Calculated properties

Formula	Space group	System	Method	Remark	Result
monoclinic ZrO2	P21/c, No. 14	N_{O}–H_{i} center	HSE06	-	trap level Et − Ev (2+/0) 1.73 eV; trap depth Ec − Et (2+/0) 3.47 eV; trap level Et − Ev (0/2-) 4.47 eV; trap depth Ec − Et (0/2-) 0.74 eV
AlN	-	Ga_{Al}–S_{N} center	HSE06	-	binding energy (Ga_{Al} (q = 0) + S_{N} (q = +1) -> (Ga_{Al}–S_{N}) (q = +1), positive if bound) 0.13 eV; binding energy (Ga_{Al} (q = 0) + S_{N} (q = 0) -> (Ga_{Al}–S_{N}) (q = 0), positive if bound) 0.24 eV; binding energy (Ga_{Al} (q = 0) + S_{N} (q = 0) + e⁻ -> (Ga_{Al}–S_{N}) (q = -1), positive if bound) 0.55 eV
rhombohedral KSb(PO4)2	R-3, No. 148	neutral point defect V_{K}, in the potassium-rich limit	r2SCAN	-	E_f 6.69 eV
monoclinic CuBeGaSe3	Cm, No. 8	point defect Si_{Ga}, in the growth environment that most promotes this defect	r2SCAN with HSE06 band edges	further charges may be stable	midgap formation energy 1.08 eV